Computed values

Calculations on layered hexagonal (held flat) Al0.75Sc0.25N with Hf on 6.25% of the cation sites and compensating vacancies on 2.08% of the cation sites (clamped to the wurtzite phase's (0001) plane at -2% biaxial strain, one quasi-random Al32Sc12Hf3N48 cell) with r2SCAN+rVV10 yield a volume per cation site of 20.55 Å^3, a lattice parameter ratio c/a of 1.437 and a mean in-plane stress (tensile positive) of -32.9 GPa.

With r2SCAN+rVV10, we obtain for polar orthorhombic (Pca21) Hf0.5Zr0.5O2 with Sc on 12.5% of the cation sites and compensating vacancies on 3.12% of the O sites (clamped to the polar phase's (001) plane at +2% biaxial strain, in its own lowest orientation, one quasi-random Hf14Zr14Sc4O62 cell) a volume per cation site of 34.14 Å^3 and a mean in-plane stress (tensile positive) of 5.5 GPa.

Calculations on B1-phase GaN with Li occupying 2.08% and Si occupying 4.17% of cation sites (fully relaxed Ga45Si2LiN48 supercell, one special quasi-random structure) with r2SCAN+rVV10 yield a volume per cation site of 18.51 Å^3.

With r2SCAN+rVV10, we obtain for polar Pca2₁ HfO2 containing Mg on 6.25% of cation sites together with compensating O-site vacancies on 3.12% of O sites (epitaxially strained to the (111) plane of the polar phase at -2% biaxial strain, in its own lowest-energy orientation, single Hf30Mg2O62 SQS) a volume per cation site of 32.38 Å^3 and a mean in-plane stress (tensile positive) of -7.7 GPa.

With r2SCAN+rVV10, we obtain for Si-doped wurtzite AlN with Si on 6.25% of cation sites and charge-compensating vacancies on 2.08% of cation sites ((0001) film, 0% biaxial strain, Al44Si3N48 SQS cell, homogeneous polarization switching via the h-BN-like structure) a V‡ per cation site of 18.33 Å^3, a c/a ratio at the transition state of 1.428 and a calculated energy gap (at the transition state) of 3.92 eV.

With r2SCAN+rVV10, we obtain for polar Pca2₁ Hf0.5Zr0.5O2 containing Ba on 3.12% of cation sites together with compensating O-site vacancies on 1.56% of O sites (epitaxially strained to the (111) plane of the polar phase at -2% biaxial strain, in its own lowest-energy orientation, single Zr16Hf15BaO63 SQS) a volume per cation site of 33.01 Å^3 and a mean in-plane stress (tensile positive) of -8.3 GPa.

Calculations on the non-polar Pbcn phase of Hf0.5Zr0.5O2 (epitaxially strained to the (101) plane of the polar phase at +2% biaxial strain, in its own lowest-energy orientation, single Hf16Zr16O64 SQS) with r2SCAN+rVV10 yield a volume per cation site of 35.91 Å^3 and a mean in-plane stress (tensile positive) of -2.6 GPa.

With r2SCAN+rVV10, we obtain for vacancy-compensated Lu-doped Hf0.5Zr0.5O2 in the antipolar Pbca structure, 6.25% Lu on cation sites, 1.56% V_O on O sites (epitaxially strained to the (001) plane of the polar phase at -2% biaxial strain, in its own lowest-energy orientation, single Hf15Zr15Lu2O63 SQS) a volume per cation site of 33.50 Å^3 and a mean in-plane stress (tensile positive) of -0.2 GPa.

With r2SCAN+rVV10, we obtain for antipolar orthorhombic (Pbca) HfO2 with La on 3.12% of the cation sites, Y on 3.12% of the cation sites and compensating vacancies on 1.56% of the O sites (stress-free, one quasi-random Hf30LaYO63 cell) a volume per cation site of 33.35 Å^3.

With r2SCAN+rVV10, we obtain for B1-phase GaN with Mg occupying 12.5% and W occupying 4.17% of cation sites (fully relaxed Ga40Mg6W2N48 supercell, one special quasi-random structure) a volume per cation site of 19.04 Å^3.

Calculations on layered hexagonal (held flat) Al0.67Sc0.33N with Si on 2.08% of the cation sites and C on 2.08% of the anion sites (stress-free, one quasi-random Al31Sc16SiCN47 cell) with r2SCAN+rVV10 yield a volume per cation site of 21.81 Å^3 and a lattice parameter ratio c/a of 1.257.

With r2SCAN+rVV10, we obtain for antipolar orthorhombic (Pbca) Hf0.5Zr0.5O2 with Si on 6.25% of the cation sites and uncompensated vacancies on 1.56% of the O sites (stress-free, one quasi-random Hf15Zr15Si2O63 cell) a volume per cation site of 32.79 Å^3.